First-principles data

Formula & Space group & System & Method & Remark & Result \\
\hline
hydroxylated m-HfO$_2$(001) at a bridging OH coverage of 7.6 nm⁻² & - & O atom (bonded to H and O, and to Hf of the surface) of intact adsorbed H2O2, coverage 0.95 per nm² & PBEsol ΔSCF on r2SCAN+rVV10 geometries & its lab check passed, but had no case like this; less sure, as electrons probably drifted into a level that the hole pulls down & O 1s binding energy (referenced to the vacuum level of the adsorbate-free surface, calibrated to one measured line) 539.91 eV; O 1s core-level shift with respect to the substrate line 4.51 eV \\
cubic gallium arsenide & - & Ga–O complex (Ga$_\text{As}$–O$_\text{As}$), in its lowest form at each charge & DFT-r2SCAN & - & relaxation volume at charge -1, Fermi level at the top of the valence band -11.9 Å³; ΔV$_{rel}$ (q = -1, E$_F$ = E$_C$) -29.7 Å³; biaxial strain coefficient of the defect formation energy ((001) plane, tensile positive), lowest value over all orientations, charge state -1, Fermi energy at the valence-band edge 46 meV/%; maximum dE_f/dε over defect orientations for biaxial tensile strain in the (001) plane, q = -1, E$_F$ at the VBM 93 meV/%; strain derivative of the defect formation energy for uniaxial stress along [110] (tensile strain positive), charge state -1, E$_F$ at the VBM, minimum over defect orientations -14 meV/%; max. dE_f/dε over orientations (uniaxial stress ∥ [110], tensile ε > 0, q = -1, E$_F$ = E$_{VBM}$) 62 meV/% \\
tetragonal (P42/nmc) HfO2 with Al on 6.25% of the cation sites and V on 6.25% of the cation sites & - & stress-free, one quasi-random Hf28Al2V2O64 cell & HSE06 on r2SCAN+rVV10 geometries & not checked against measurements; the tetragonal cell is distorted, and is tetragonal only on average & energy of the highest filled state with respect to the polar Pca2_1 phase's, with the anions as the alignment reference -0.04 eV; E$_{CBM}$ − E$_{CBM}$(polar Pca21 phase), aligned at the anions 0.57 eV \\
a Si dangling bond (backed by two Si and one O) near the interface of Al2O3 on Si(001) & - & 0.6 Å into the Si from interface 1, the upper (001) face of Si against Al2O3, total charge 0, reaction: among the atoms of Si-H + HCl, a step that breaks Si-H and O-H and forms Si-Cl, Al-O and H-H & DFT-r2SCAN & one path at one site in one model; not checked against measurements & E$_{IS}$ − [E(neutral passivated site) + E(HCl, gas)] 0.03 eV \\
Co(iPr-dad)2 adsorbed on Si-terminated CoSi2(111) precovered with 2.0 N(CH3)2 per nm² & - & 1.49 nm² cell, iPr-dad: 1,4-diisopropyl-1,4-diazabutadiene & r2SCAN+rVV10//rev-vdW-DF2 & the same calculation in rev-vdW-DF2 missed its lab check on clean surfaces & adsorption energy E$_{ads}$ (negative = bound) -1.23 eV; adsorption energy relative to that on the clean surface (positive = destabilized) 0.22 eV \\
V_Ga + H near the SiO$_2$/GaN interface (polar faces) & - & 3.3 Å into the GaN from interface 1, the Ga face, (0001), of GaN against SiO2 & DFT-HSE06 & one site in one model; a broken-symmetry spin state; not checked against measurements & E$_{bind}$ of H (isolated-atom reference, positive = stable against loss of the atom), same charge +1 with and without the atom 4.78 eV \\
bare TiN(100) & - & band of the Mo-O stretch of O bonded to Mo and Ti (the higher in wavenumber of 2 such; one mode per cell) at the reacting site after the step MoO2Cl2 → MoO2Cl* + Cl*, 1.2 nm² cell & DFT-PBEsol & not checked against measurements; the product may have lower forms & out-of-plane IR intensity per cell 13 km/mol \\
amorphous Al2O3 on monolayer WSe2 & - & O atom (bonded to 1 H at 0.96 Å and 1 Al at 1.76 Å with an angle of 111°; 2.9 Å from the defect's centre; 0.9 Å into the amorphous Al2O3 from the interface) at an O dangling bond (backed by one Al) (charge -1; 1.7 Å into the amorphous Al2O3 from the interface) in a stack & PBEsol ΔSCF on HSE06+D3(BJ) geometries & atoms' shifts narrowly missed their lab check; one small model of the interface; includes a wider rearrangement of the stack; a bond of the stack has broken; the defect has rebonded away from its first site & O 1s core-level shift relative to the same atom in the defect-free structure -3.39 eV; ΔE$_B$^initial(O 1s) vs. the same atom without the defect -2.91 eV; screening part of the defect-induced O 1s core-level shift (same atom, with vs. without the defect) -0.48 eV \\
polar orthorhombic (Pca21) ZrO2 with Ge on 6.25% of the cation sites and Ce on 6.25% of the cation sites & - & stress-free, one quasi-random Zr28Ge2Ce2O64 cell & DFT-HSE06 & not checked against measurements; the polar phase is strongly distorted & calculated band gap (counting any defect levels) 4.12 eV \\
H/Ge(110) (H-capped everywhere but the reacting site) & - & band of the Ge-H stretch of GeH bonded to three Ge (one mode per cell) beside the reacting site before the step GeH4(g) → GeH3* + H* (at two bonded surface atoms (bare Ge and bare Ge)), 1.4 nm² cell & DFT-PBEsol & - & mean internuclear distance r of the bonds taking part in the stretch 1.558 Å \\
arsenic triselenide & C2/m & Te atom occupying a Se lattice site, on the 4i site with 3 As neighbours at a mean 2.62 Å & DFT-HSE06 & - & minimum Te–As interatomic distance in charge state 0 2.68 Å; Δr(Te) from the lattice site, q = 0 0.22 Å \\
non-crystalline Ga-Zn oxide of metal composition Ga:Zn = 1:1 & - & O atom (bonded to 3 Ga; 3.05 Å from the defect) at an O vacancy holding one H (charge +1; as H on metal; the missing O was bonded to 3 Ga; nearest metals Ga at 1.9 Å, Ga at 2.4 Å, Ga at 2.8 Å, Zn at 2.9 Å and Zn at 3.4 Å) & DFT-r2SCAN & not checked against measurements; a learned potential made the glass; without the cell's charged background, about 0.2 eV higher per unit of positive charge; with the core hole its sign may differ & O 1s binding energy shift in the initial-state approximation, relative to the O mean in the pristine film 0.03 eV; change in the atom's initial-state O 1s binding energy on introducing the defect -0.35 eV \\
ruthenium & P6$_3$/mmc & B-N interstitial pair, 96-site supercell & RPBE on rescaled r2SCAN geometries & not checked against measurements; may not be converged with the cell's size; may not be converged with the k-mesh; only an order of magnitude, with no vibrational entropy & log10 of the equilibrium association constant K = [XY]/([X][Y]) in dilute solution at 100 °C (pair and free-solute concentrations per host atom) 0.8; log10 of the equilibrium association constant K = [XY]/([X][Y]) in dilute solution at 400 °C (pair and free-solute concentrations per host atom) 0.6 \\
reaction Ir(MeCp)(chd)* → Ir(cyclo[C(CH2)CHCHCHCH])(chd)* + H* on Ir(111) precovered with 5.6 CO per nm² & - & 1.61 nm² cell, chd: 1,3-cyclohexadiene & harmonic transition-state theory on RPBE//rev-vdW-DF2 & includes a transfer of charge that depends on the cell, and is probably overstated; may be too fast, as any rise to the separated fragments isn't counted; the reactant is unbound in this method, so this means little & log10(k$_f$/s⁻¹) at 200 °C 1.6; log10(k$_f$/s⁻¹) at 300 °C 3.4; log10(k$_f$/s⁻¹) at 400 °C 4.8 \\
4H-silicon carbide & - & C–Si complex (C$_\text{Si}$–Si$_\text{C}$), 4H polytype, charge +1, Cs symmetry, local vibrational mode: the highest of 5 & DFT-r2SCAN & may lie within the host's longitudinal optical band & ν$_{harm}$ 984 cm-1; harmonic vibrational frequency (96-site supercell, single k-point) 959 cm-1; harmonic vibrational frequency with silicon-30 substituted for the defect's silicon-28 atom 981 cm-1 \\
F-substituted monolayer MoS$_2$ (1.4 F per nm² on S sites) & - & recoil ejection of MoF from the surface, kick along the outward normal to the group MoF as a whole with ligands that it shared with its neighbours, which has 5 Mo-S and 2 F-Mo bonds to the surface and whose Mo lies 1.58 Å below the highest atom, 1.40 nm² cell at 0 K, one trajectory after a recoil of 15.72 eV & r2SCAN molecular dynamics & - & potential energy change at 109.09 fs 9.31 eV; potential energy change at 132.84 fs 10.98 eV; potential energy change at 158.99 fs 11.79 eV; potential energy change at 191.4 fs 11.18 eV; potential energy change at 230.63 fs 12.12 eV; potential energy change at 282.94 fs 11.72 eV \\
nickel cluster (n = 4) on a monolayer MoTe$_2$ support & - & unreacted with the surface & DFT-PBEsol & the same calculation in r2SCAN+rVV10 missed its lab check; an atom lies within the surface; rests on an intact structure that is metastable against reacting with the surface; the flat form isn't level & E(heaped or upright) − E(flat-lying) 1.12 eV \\
hafnium silicate & I4$_1$/amd & F–vacancy complex (F$_\text{O}$–V$_\text{Hf}$), charge -3, atom: F with 1 Si at 1.62 Å and 1 Hf at 2.40 Å, part of the defect & HSE06 ΔSCF on r2SCAN geometries & such values missed their lab check, which had only other elements & F 1s BE shift referenced to the fluorine-on-oxygen defect with charge +1 -2.21 eV \\
splitting of chemisorbed CH$_2$ into adsorbed CH and a hydrogen adatom on Al-terminated Ni$_2$Al$_3$(10$\bar{1}$1) & - & - & harmonic transition-state theory on rev-vdW-DF2 & this method missed its lab check on barriers & log10(k$_f$/s⁻¹) at 200 °C 1.4; log10(k$_f$/s⁻¹) at 300 °C 3.5; log10(k$_f$/s⁻¹) at 400 °C 4.9; base-10 logarithm of the per-site reverse rate constant in s⁻¹ at 300 °C and unit coverages -2.6 \\
ruthenium monosilicide & Pm$\bar{3}$m & isolated [111] wire in vacuum, 0.87 nm in diameter,, 24 atoms per repeat, as Ru12Si12, 300 K, current along the wire & PBEsol + non-self-consistent spin-orbit coupling on rescaled r2SCAN geometries & not checked against measurements & G$_{ball}$ (ΔE$_F$ = -0.2 eV) 5.23 G₀; G$_{ball}$ (ΔE$_F$ = -0.1 eV) 6.35 G₀; G$_{ball}$ (ΔE$_F$ = +0.1 eV) 6.54 G₀; G$_{ball}$ (ΔE$_F$ = +0.2 eV) 5.60 G₀ \\
tungsten carbide & P$\bar{6}$m2 & interstitial S, another low site, S takes a site of C and pushes that atom out, S next to 6 W and 9 C, host C displaced off the lattice sites, 0.05 Å from the nearest ideal C site & PBEsol on rescaled r2SCAN geometries & not checked against measurements & ZPE-uncorrected site energy measured from the r2SCAN-preferred sulfur site (coordination of 6 W and 9 C, host carbon displaced off the lattice sites) 0.19 eV \\
β-Si$_3$N$_4$(0001) functionalized with NH$_2$ at 6.0/nm² and NH at 6.0/nm² & - & band of the rock of CH3 bonded to C (mixed with the rock of CH3 bonded to N; one mode per cell) at the reacting site after the step N-Hf(NH2)(NEtMe)2* + NH3 → N-Hf(NH2)2(NEtMe)* + HNEtMe (earlier: Hf(NEtMe)4 binds at N-H and loses NEtMe as HNEtMe, then NH3 replaces the grafted group's NEtMe with NH2, releasing HNEtMe), 1.5 nm² cell & rev-vdW-DF2 & not checked against measurements; the product may have lower forms & out-of-plane IR intensity per cell 0.1 km/mol \\
oxygen vacancy with an added nitrogen atom near the interface of orthorhombic Hf$_{0.5}$Zr$_{0.5}$O$_2$(100) deposited on amorphous SiO$_2$ & - & 0.3 Å into the orthorhombic Hf0.5Zr0.5O2 from interface 1 & TASK & one site in one model; the passivant doesn't stay bonded at the defect; includes a wider rearrangement of the stack; its depth differs with its charge; the same calculation in HSE06 missed its lab check & trap level E$_t$(+5/+3) referenced to E$_V$ of orthorhombic Hf$_{0.5}$Zr$_{0.5}$O$_2$ 1.09 eV \\
amorphous Ga-Zn oxide (Ga:Zn = 2:1) & - & O atom (neighbours Ga at 1.81 Å (which has 4 O), Ga at 1.81 Å (4 O); 2.63 Å from the defect) at an O vacancy with one H 3.4 Å away (charge +1; as H on metal; the missing O was bonded to 2 Ga and 1 Zn; the metals nearest to the vacant site are Ga at 1.7 Å, Ga at 2.0 Å, Zn at 2.1 Å, Ga at 3.3 Å and Zn at 3.4 Å) & HSE06 ΔSCF on r2SCAN geometries & not checked against measurements; a learned potential made the glass; without the cell's charged background, about 0.2 eV higher per unit of positive charge & ΔBE(O 1s) relative to the O mean in the defect-free film -0.76 eV \\
α-cristobalite SiO$_2$(101) at a hydroxyl coverage of 4.9 nm⁻² (one OH per silanol Si) & - & reaction O-H* + Al(OiPr)3 → O-Al(OiPr)2* + iPrOH (first ligand exchange), 1.63 nm² cell & HSE06-D3(BJ)//r2SCAN+rVV10 with a ωB97M-V cluster correction & not checked against measurements & adsorption energy E$_{ads}$ of the reactant (negative = exothermic) -2.16 eV; energy of the separated products relative to the separated reactants -1.77 eV; relative energy of the adsorbed product state before desorption (separated reactants = 0) -2.68 eV; energy change on desorption of the product molecule (adsorbed → gas) 0.92 eV \\
Cl substituting for Sc at the coincidence interface of Al3Sc(111) with Si-terminated 3C-SiC(111) & - & one solute atom per 1.16 nm², matched at 4:13 surface cells, rotated by 13.9°, SiC strained by 4.1% and 4.1% & DFT-PBEsol & the same calculation in r2SCAN missed its lab check; an idealized interface, with no sites tried inside the SiC; the conductor would break within itself first; includes a transfer of charge that parted faces wouldn't have & ΔW$_{sep}$ per solute atom (Rice-Wang), solute on the SiC fracture surface, negative for embrittlement -1.38 eV \\
a 4-atom Sb cluster on bare MgO(100) & - & unreacted with the surface & DFT-PBEsol & the same calculation in r2SCAN+rVV10 missed its lab check & E(heaped or upright) − E(flat-lying) -1.35 eV \\
[Sc(NO$_3$)(OH)(H$_2$O)$_4$]⁺(aq) & - & distorted pentagonal bipyramidal, singlet, ligand bound by 2 O; ligand, in any protonation state: nitrate & ωB97M-V/SMD//B3LYP-D4 with no outer waters & - & Sc–O(ligand) Wiberg bond index 0.28; Sc–OH Wiberg bond index 0.90; lowest Wiberg index between scandium and an aqua ligand 0.28; Sc–H₂O Wiberg bond order (highest value) 0.33 \\
molybdenum & Im$\bar{3}$m & substitutional-interstitial Al-H pair (Al on the Mo site), 108-site supercell, 1.81 Å apart, sharing 2 host neighbours, H beside 3 Mo & DFT-r2SCAN & not checked against measurements & binding energy E$_b$ (positive values indicate an attractive interaction) 0.037 eV \\
Se_S in free-standing puckered monolayer GeS & - & - & r2SCAN+rVV10+SOC & an unsure charge correction; such values missed their lab check & (2+/+) level relative to the valence band maximum -0.83 eV; (2+/+) level's depth below the conduction band minimum 2.78 eV; charge-state transition energy E(+2/+1) on the absolute vacuum scale -6.16 eV; (0/2-) level relative to the valence band maximum 2.50 eV; (0/2-) level's depth below the conduction band minimum -0.54 eV; charge-state transition energy E(0/-2) on the absolute vacuum scale -2.84 eV \\
non-crystalline Ga-Zn oxide of metal composition Ga:Zn = 1:5 & - & O atom (bonded to 4 Zn; 2.73 Å from the defect) at interstitial H (charge +1; as a hydroxyl; nearest metals Zn at 2.3 Å, Zn at 2.3 Å, Zn at 2.4 Å, Zn at 2.6 Å and Zn at 2.9 Å) & DFT-r2SCAN & such values missed their lab check; a learned potential made the glass; the sign means little, as η is near 1 & ¹⁷O C_Q 2.21 MHz; asymmetry parameter of the nuclear quadrupole interaction 0.98 \\
O interstitial close to the Si(001)/HfSiO$_4$ interface & - & 0.5 Å into the Si from interface 2, the lower (001) face of Si against HfSiO4, bonded to 3 Si at charge +2, bonded to 2 Si at charge -2, Fermi level at the VBM of Si, against O2 molecules & HISS & one site in one model; its rebonding leaves an atom further out short of a bond; not checked against measurements & defect formation energy in charge state -1 0.12 eV; defect formation energy in charge state -2 1.36 eV \\